When a tin-for-antimony substitution in a sheet of GeBiSbTe₄ (1-in-4 replacement) is calculated with DFT (PBE) (remark: doubtful: it includes the strain energy of another functional's geometry), the substitution energy E_sub is -0.2 eV. We ran DFT (r2SCAN) on a silicon-for-phosphorus substitution in Zn₂PBr [P3m1, #156] (1-in-9 replacement) (remark: doubtful) and found that its substitution energy E_sub is 1.9 eV. When an aluminum-for-germanium substitution (site 6 of 9) in ordered Ge₀.₇₅Si₀.₂₅ [P3m1, #156] (1-in-27 replacement) is calculated with DFT (PBEsol), the substitution energy E_sub is 0.5 eV. When an antimony-for-selenium substitution (site 1 of 3) in ordered GeS₀.₅Se₁.₅ [P3m1, #156] (1-in-12 replacement) is calculated with PET-OMat-S (machine-learned potential) (remark: doubtful: it includes the strain energy of another functional's geometry), the substitution energy E_sub is 0.0 eV. When Sb substituting for Sn in SnC7 [P-43m] (1 in 4) is calculated with DFT (LDA) (remark: doubtful: the cell isn't fully relaxed), the substitution energy E_sub is 2.2 eV. We ran DFT (PBEsol) on a germanium-for-thallium substitution in TlCa₂Li [Fm-3m, #225] (1-in-8 replacement) and found that its substitution energy E_sub is -0.4 eV. When a chlorine-for-oxygen substitution (site 2 of 3) in theta-Al₂O₃ (1-in-18 replacement) is calculated with LAK (remark: doubtful: it includes the strain energy of another functional's geometry), the substitution energy E_sub is 8.8 eV. We ran MACE-MPA-0 (machine-learned potential) on a selenium-for-nitrogen substitution (site 6 of 8) in ordered Ge₁.₅Si₁.₅N₄ [Pm, #6] (1-in-16 replacement) and found that its substitution energy E_sub is 3.5 eV. When a copper-for-lithium substitution in Pd₇Li [Fm-3m, #225] (1-in-4 replacement) is calculated with DFT (PBE) (remark: doubtful: it includes the strain energy of another functional's geometry), the substitution energy E_sub is 1.2 eV. When a manganese-for-rhenium substitution in ReTa [Cmmm, #65] (1-in-16 replacement) is calculated with DFT (r2SCAN) (remark: doubtful: it includes the strain energy of another functional's geometry), the substitution energy E_sub is 0.6 eV. When a zinc-for-indium substitution (next to 1 Ga and 3 Se) in Ga₂In₂SSe₃ [P3m1, #156] (1-in-8 replacement) is calculated with PBE+D3(BJ) (remark: doubtful), the substitution energy E_sub is 0.5 eV. When N substituting for O (next to 2 Ir and 1 Ru) in RuIrO4 [Cmmm] (under -1.5% of biaxial strain in the (100) plane ({110} on the underlying tetragonal axes), 1 in 16) is calculated with SevenNet-0 (machine-learned potential), the substitution energy E_sub is 2.9 eV. When a chlorine-for-sulfur substitution in a sheet of TiSTe (+3% in-plane biaxial strain, 1 in 12 substituted) is calculated with PET-OMAD-S (machine-learned potential), the substitution energy E_sub is -0.3 eV. When Si substituting for Ga (site 5 of 5) in Ga5AlSb6 [P1] (1 in 10) is calculated with DFT (PBE), the substitution energy E_sub is 1.0 eV. When a manganese-for-zirconium substitution in Ta₂ZrC₃ [P-3m1, #164] (1-in-4 replacement) is calculated with SCAN (remark: doubtful: it includes the strain energy of another functional's geometry), the substitution energy E_sub is 3.4 eV. We ran DFT (PBE) on a niobium-for-vanadium substitution in CoVSi [I-4m2, #119] ((001) biaxial strain ε_∥ = -1% (ordered-cell indexing), 1 of 8 sublattice sites) (remark: doubtful: it includes the strain energy of another functional's geometry) and found that its substitution energy E_sub is 0.1 eV. We ran revPBE on a bismuth-for-molybdenum substitution (site 2 of 2) in delta-MoN [P6₃mc, #186] (1-in-16 replacement) (remark: doubtful: it includes the strain energy of another functional's geometry) and found that its substitution energy E_sub is 6.7 eV. When Ta substituting for Ti in Sr2PbTiO6 [P4mm] (1 in 4) is calculated with DFT (PBEsol) (remark: doubtful: it includes the strain energy of another functional's geometry), the substitution energy E_sub is 0.0 eV. We ran MACE-MPA-0 (machine-learned potential) on a lanthanum-for-barium substitution in Ba₃P [P-31m, #162] (1-in-18 replacement) and found that its substitution energy E_sub is 0.2 eV. When Sn substituting for Cr in CuAlCr4S8 [I-4m2] (1 in 8) is calculated with DFT (PBE), the substitution energy E_sub is 1.4 eV. When a tin-for-antimony substitution in chalcostibite CuSbS₂ [Pnma, #62] (1-in-8 replacement) is calculated with DFT (PBE), the substitution energy E_sub is -0.2 eV. When a gallium-for-rhenium substitution in ReHgO₃ [Pm-3m, #221] (1-in-8 replacement) is calculated with AM05 (remark: doubtful: it includes the strain energy of another functional's geometry), the substitution energy E_sub is -0.9 eV. We ran AM05 on an antimony-for-germanium substitution in WGeSi [I4mm, #107] (1-in-9 replacement) (remark: doubtful: it includes the strain energy of another functional's geometry) and found that its substitution energy E_sub is 1.6 eV. We ran DFT (PBE) on a zinc-for-scandium substitution in a sheet of ScSbTe₃ (1-in-4 replacement) (remark: doubtful: it includes the strain energy of another functional's geometry) and found that its substitution energy E_sub is 2.8 eV.